compound & space group & system & method & remark & result \\
\hline
matlockite-type YOCl & - & neutral H in an interstitial position (H$_\text{i}$), cell size N$_{atoms}$ = 24 & DFT (PBE) & doubtful & net spin magnetization integrated over the cell 0.000 μ_B; max. atomic spin moment m$_{s}$ 0.000 μ_B \\
ordered MoS$_{0.75}$SeTe$_{0.25}$ & P3m1 & neutral S vacancy (V$_\text{S}$) (site 1 of 3), cell size N$_{atoms}$ = 48 & r²SCAN+rVV10 & doubtful & net spin magnetization integrated over the cell 0.148 μ_B; max. atomic spin moment m$_{s}$ 0.042 μ_B \\
ordered Mg$_{0.5}$Cd$_{0.25}$Zn$_{0.25}$O & P4/mmm & N-on-O substitution (N$_\text{O}$) (next to 2 Cd and 4 Mg), on 1 of 16 sublattice sites & r2SCAN meta-GGA & doubtful: the moment doesn't fit the electron count, so bands are partly filled on this k-mesh & net spin magnetization integrated over the cell 0.630 μ_B; max. atomic spin moment m$_{s}$ 0.265 μ_B \\
ε-In$_{2}$S$_{3}$ & - & P-on-S substitution (P$_\text{S}$), on 1 of 18 sublattice sites & DFT-LDA & - & net spin magnetization integrated over the cell 0.998 μ_B; max. atomic spin moment m$_{s}$ 0.434 μ_B \\
Sr$_{2}$GaTaO$_{6}$ & I4/m & Cl-on-O substitution (Cl$_\text{O}$) (6-fold site), on 1 of 24 sublattice sites & r2SCAN meta-GGA & doubtful & net spin magnetization integrated over the cell 0.999 μ_B \\
GaAl$_{2}$N$_{3}$ & Cm & Hg-on-Ga substitution (Hg$_\text{Ga}$) (site 1 of 2), on 1 of 6 sublattice sites & PBEsol+D3(BJ) & doubtful: a missing or small moment may come from starting with too little spin, or none & net spin magnetization integrated over the cell 0.000 μ_B; max. atomic spin moment m$_{s}$ 0.000 μ_B \\
Rb$_{2}$PbCl$_{6}$ & Fm$\bar{3}$m & Ga-on-Pb substitution (Ga$_\text{Pb}$), on 1 of 4 sublattice sites & DFT (PBEsol) & doubtful & net spin magnetization integrated over the cell 0.500 μ_B \\
LaYNb$_{2}$O$_{8}$ & C2 & Zr-on-Nb substitution (Zr$_\text{Nb}$) (site 2 of 2), with 25% zirconium & r2SCAN meta-GGA & - & net spin magnetization integrated over the cell 1 μ_B; max. atomic spin moment m$_{s}$ 0.239 μ_B \\
Sn$_{3}$N$_{4}$ & P31c & C-on-N substitution (C$_\text{N}$) (site 4 of 4), on 1 of 16 sublattice sites & PBEsol+D3 & - & net spin magnetization integrated over the cell 1 μ_B; max. atomic spin moment m$_{s}$ 0.667 μ_B \\
α-Si3N4 & P31c & Ga substituting for Si (site 1 of 2), 1 in 12 & PBE0 & doubtful & net spin magnetization integrated over the cell 0.000 μ_B; max. atomic spin moment m$_{s}$ 0.006 μ_B \\
Ge3N4 & P31c & neutral Ge vacancy (site 2 of 2), 28-atom cell & DFT-LDA & - & net spin magnetization integrated over the cell 3.991 μ_B; max. atomic spin moment m$_{s}$ 0.799 μ_B \\
MgCdZnO$_{3}$ & P$\bar{3}$m1 & neutral O vacancy (V$_\text{O}$) (next to 6 Mg), cell size N$_{atoms}$ = 48 & revTPSS & doubtful: the moment doesn't fit the electron count, so bands are partly filled on this k-mesh & net spin magnetization integrated over the cell 0.950 μ_B; max. atomic spin moment m$_{s}$ 0.022 μ_B \\
LiMnPO$_{4}$ & I$\bar{4}$ & Co-on-Mn substitution (Co$_\text{Mn}$), on 1 of 5 sublattice sites & vdW-DF-cx & - & net spin magnetization integrated over the cell 23 μ_B; max. atomic spin moment m$_{s}$ 4.556 μ_B \\
Al4Se3S & P3m1 & neutral Cu interstitial, 32-atom cell & DFT (PBE) & doubtful & net spin magnetization integrated over the cell 0.333 μ_B; max. atomic spin moment m$_{s}$ 0.019 μ_B \\
SiC & Cmc21 & In substituting for Si (site 2 of 2), under +2% of biaxial strain in the (11-20) plane, 25% In & DFT (PBE) & doubtful & net spin magnetization integrated over the cell 0.163 μ_B; max. atomic spin moment m$_{s}$ 0.072 μ_B \\
N-phase NaNbO$_{3}$ & - & Ti-on-Nb substitution (Ti$_\text{Nb}$), on 1 of 8 sublattice sites & DFT (PBE) & doubtful & net spin magnetization integrated over the cell 0.000 μ_B; max. atomic spin moment m$_{s}$ 0.000 μ_B \\
YSc$_{2}$N$_{3}$ & Cmcm & C-on-N substitution (C$_\text{N}$) (next to 4 Sc and 2 Y), with 4.17% carbon & optB88-vdW & doubtful & net spin magnetization integrated over the cell 0.223 μ_B; max. atomic spin moment m$_{s}$ 0.052 μ_B \\
Al4TeSeS2 & P3m1 & Sn substituting for Al (site 3 of 4), 1 in 16 & HSE06 hybrid DFT & doubtful & net spin magnetization integrated over the cell 0.500 μ_B; max. atomic spin moment m$_{s}$ 0.037 μ_B \\
GaAlO$_{3}$ & R32 & neutral Ga vacancy (V$_\text{Ga}$), cell size N$_{atoms}$ = 40 & r2SCAN meta-GGA & - & net spin magnetization integrated over the cell 3 μ_B; max. atomic spin moment m$_{s}$ 0.538 μ_B \\
SrTiO3 & Pm & Bi substituting for Ti, 1 in 6 & DFT (PBE) & - & net spin magnetization integrated over the cell 0.999 μ_B; max. atomic spin moment m$_{s}$ 0.199 μ_B \\
BaSnZr2O6 & Pmm2 & Bi substituting for Sn, 1 in 4 & DFT (PBEsol) & - & net spin magnetization integrated over the cell 1 μ_B; max. atomic spin moment m$_{s}$ 0.145 μ_B \\
Li$_{2}$Cr$_{3}$TeO$_{8}$ & R$\bar{3}$m & In-on-Cr substitution (In$_\text{Cr}$), on 1 of 6 sublattice sites & mBJ & - & net spin magnetization integrated over the cell 13 μ_B; max. atomic spin moment m$_{s}$ 2.702 μ_B \\
Cs$_{2}$MnF$_{6}$ & Fm$\bar{3}$m & neutral Mn vacancy (V$_\text{Mn}$), cell size N$_{atoms}$ = 36 & PBE+U & - & net spin magnetization integrated over the cell 13 μ_B; max. atomic spin moment m$_{s}$ 2.849 μ_B \\
KAuC$_{2}$N$_{2}$ & R$\bar{3}$ & Ba-on-K substitution (Ba$_\text{K}$) (site 1 of 2), on 1 of 6 sublattice sites & DFT (PBE) & doubtful: the moment doesn't fit the electron count, so bands are partly filled on this k-mesh & net spin magnetization integrated over the cell 0.534 μ_B; max. atomic spin moment m$_{s}$ 0.013 μ_B \\
Al2NP & P3m1 & Si substituting for P, 11.1% Si & PBE+D3(BJ) & doubtful & net spin magnetization integrated over the cell 0.260 μ_B; max. atomic spin moment m$_{s}$ 0.069 μ_B \\
ordered In$_{0.4}$Al$_{0.6}$As & Cm & neutral As vacancy (V$_\text{As}$) (next to 4 Al), cell size N$_{atoms}$ = 30 & revTPSS & doubtful: the moment doesn't fit the electron count, so bands are partly filled on this k-mesh & net spin magnetization integrated over the cell 0.573 μ_B; max. atomic spin moment m$_{s}$ 0.065 μ_B \\
ZrGe$_{3}$O$_{8}$ & Immm & Bi-on-Ge substitution (Bi$_\text{Ge}$) (site 2 of 2), on 1 of 6 sublattice sites & vdW-DF-cx & doubtful & net spin magnetization integrated over the cell 0.000 μ_B; max. atomic spin moment m$_{s}$ 0.000 μ_B \\
ordered MgTe$_{0.25}$Se$_{0.75}$ & R3m & As-on-Se substitution (As$_\text{Se}$) (site 1 of 3), (0001) biaxial strain ε$_{∥}$ = -3% (ordered-cell indexing), 1 of 12 sublattice sites & PBE+D3(BJ) & doubtful: the moment doesn't fit the electron count, so bands are partly filled on this k-mesh & net spin magnetization integrated over the cell 0.560 μ_B; max. atomic spin moment m$_{s}$ 0.138 μ_B \\
GaAl$_{6}$As$_{7}$ & Cm & neutral As vacancy (V$_\text{As}$) (site 6 of 7), cell size N$_{atoms}$ = 42 & r2SCAN meta-GGA & doubtful & net spin magnetization integrated over the cell 1 μ_B \\
KInS$_{2}$ & R$\bar{3}$m & neutral K vacancy (V$_\text{K}$), cell size N$_{atoms}$ = 28 & DFT (PBE) & - & net spin magnetization integrated over the cell 1 μ_B; max. atomic spin moment m$_{s}$ 0.048 μ_B \\
pyrite-type OsS$_{2}$ & - & neutral Os antisite on the S site (Os$_\text{S}$), cell size N$_{atoms}$ = 24 & DFT (PBE) & doubtful: the moment doesn't fit the electron count, so bands are partly filled on this k-mesh & net spin magnetization integrated over the cell 1.531 μ_B; max. atomic spin moment m$_{s}$ 0.685 μ_B \\
thortveitite-type Mg2As2O7 & C2/m & Si substituting for As, 1 in 6 & WC & - & net spin magnetization integrated over the cell 1 μ_B; max. atomic spin moment m$_{s}$ 0.395 μ_B \\